{"formula": "cluster of 5 W atoms on a MoTe2 monolayer", "case": "lowest-energy geometry found, no chemical reaction with the support", "xc": "PBEsol", "remark": "the same calculation in r2SCAN+rVV10 missed its lab check", "energy per atom relative to the bulk metal [eV]": 3.55, "binding energy per atom against free atoms (positive if bound) [eV]": 5.60}